Q: What does r2SCAN give for SrInGaO4 (space group Imma)?
A: The m$_h$* (harmonic average over directions) is 2.321 m₀.

Q: What does MACE-MPA-0 (machine-learned potential) give for CoAl6Ge2 (space group P-6)?
A: The C$_{11}$ is 83.07 GPa, the C$_{12}$ is 90.25 GPa, the C$_{13}$ is 53.91 GPa, the C$_{33}$ is 101.0 GPa and the C$_{44}$ is 9.38 GPa.

Task: estimate the r2SCAN result for Ga$_2$In$_3$As$_3$Sb$_2$ (space group No. 44).
Answer: unit-cell parameter a 4.322 Å, cell length b 4.339 Å, unit-cell parameter c 30.55 Å, crystal density 5.519 g/cm³, mean nearest-neighbour distance 2.615 Å and minimum first-shell distance around Ga 2.528 Å

Q: What does r2SCAN give for LaRbSe$_2$ (space group No. 166) (on the lattice of RbLaS2)?
A: The θ$_D$ from the mean sound velocity is 235.2 K.

Task: estimate the HSE06+D3 result for CS$_2$ (space group No. 64) (+4.5% biaxial strain in the (010) plane, other dimensions held).
Answer: computed E$_g$^dir 4.471 eV, E(ε) − E(0) 1.694 meV atom⁻¹ and mean in-plane stress σ$_∥$ (positive = tensile) 0.265 GPa

Task: estimate the r2SCAN+D3(BJ) result for Mo$_2$TaS$_3$Se$_3$ (space group No. 8) (+1% biaxial strain in the (001) plane).
Answer: atomic volume 19.9 Å³ per atom

Task: estimate the PBEsol result for Au$_3$TeSe$_3$Br (space group No. 160).
Answer: m$_h$* (harmonic average over directions) 0.967 m₀

Q: What does r2SCAN give for AuAsF$_4$ (space group No. 31) (on the lattice of AgAsF4)?
A: The computed band gap is 1.16 eV.

Q: What does PET-OMat-S (machine-learned potential) give for Co$_3$FeHf$_2$ (space group No. 194)?
A: The wavenumber of the lowest-lying optical phonon at the Brillouin zone centre (negative if imaginary) is 63.20 cm⁻¹.

Task: estimate the r2SCAN result for Cu2O (space group Imma).
Answer: optical reflectivity at a wavelength of 589 nm 29.09 %, n(589 nm) 3.186, k at 589 nm 0.671, n(193 nm) 1.381 and k at 193 nm 1.068
In the lab, Cu2O (cuprite) shows a refractive index of 2.85 (single crystal, approximate).

Q: What does PBEsol give for FeSi (space group No. 221) (+1.5% biaxial strain in the (111) plane)?
A: The E(ε) − E(0) is 5.536 meV atom⁻¹ and the mean in-plane stress σ$_∥$ (positive = tensile) is 5.824 GPa.

Task: estimate the LDA result for CrW$_2$Te$_4$Se$_2$ (space group No. 156) (spins ferromagnetic).
Answer: density of states N(E) averaged over approximately E$_F$ ± 0.4 eV 0.390 states/eV per atom, spin polarization P close to the Fermi level 20.45 % and largest local magnetic moment (spin contribution) 2.136 μ_B